DFT results

According to GGA-PBEsol, Y2PtGa2 in C2/m (remark: without LO-TO splitting) has a highest zone-center phonon of 220 cm⁻¹. According to MACE-MPA-0 (machine-learned potential), the neutral point defect V_{In} in Pt4InP in P4/mmm (24-atom supercell, elemental reference states) has a formation energy of 3.2 eV. At the HSE level, Cd2SnSe2S2 in P1 shows a hole mass (harmonic mean over directions) of 0.415 m_e and an energy of mixing from Cd2SnSe4 and Cd2SnS4 in the I-4 structure of 1.375 meV/atom. At the LDA level, LiZnPO4(100) in I-4 (11.8 Å thin film) (remark: doubtful: it includes the strain energy of another functional's geometry) shows a surface energy of 0.8 J/m². At the MACE-MPA-0 (machine-learned potential) level, the neutral point defect V_{Zn} in CsTlZn2Sb2 in P-3m1 (24-atom supercell, elemental reference states) shows a formation energy of 0.8 eV. At the r2SCAN+D3(BJ) level, Sn3PtS8 in P2/m shows a volume of 22 Å³ per atom. At the GGA-PBEsol level, Bi substituting for Ge in Sr2ZrGeO6 in Fm-3m (1 in 4) (remark: doubtful: the cell's symmetry or starting geometry may have kept it from a lower structure) shows a net spin moment of the cell of 0.407 μB and a largest spin moment on one atom of 0.078 μB. According to GGA-PBEsol, the neutral point defect Mn_{i} in BaMnS2O8 in R-3 (36-atom supercell, elemental reference states) (remark: doubtful: two programs disagree under PBEsol) has a formation energy of 3.7 eV. At the r²SCAN level, Si4Ge3Sn in Cmm2 shows a lattice constant a of 7.992 Å, a lattice constant b of 8.020 Å and a lattice constant c of 5.668 Å. At the vdW-DF3-opt1 level, Ag6SbAsO8 in P23 shows a density of states within about 0.4 eV of the Fermi level of 0.369 states/eV per atom. At the r²SCAN level, Co4PtNi8(001) in C2/m (10.2 Å thin film) shows a mean distance to the nearest neighbour of 2.406 Å, a distance between the film's outermost nuclei of 9.260 Å and a shortest distance between two atoms of 2.339 Å. Experiment gives ZnTa2O6 (Pbcn) a band gap of 4.36 eV. At the r²SCAN level, ZnTa2O6 in P4_2/mnm shows a computed widest gap near the Fermi level of 3.452 eV and a computed gap between filled and empty levels of 3.452 eV. According to HSE, the (010) surface of Zr2TiRuN4 in P21/m (8.0 Å film) (remark: doubtful: it includes the strain energy of another functional's geometry) has a surface energy of 2.6 J/m². At the r²SCAN level, TiTaIn2(110) in P4/mmm (4.1 Å thin film) shows a work function of 4.2 eV. At the HSE level, Hf3N in P6_322 shows a density of states within about 0.4 eV of the Fermi level of 0.272 states/eV per atom. At the r²SCAN level, Ba2TaRuO6 in P4/mmm shows a lattice constant a of 5.756 Å and a lattice constant c of 4.044 Å.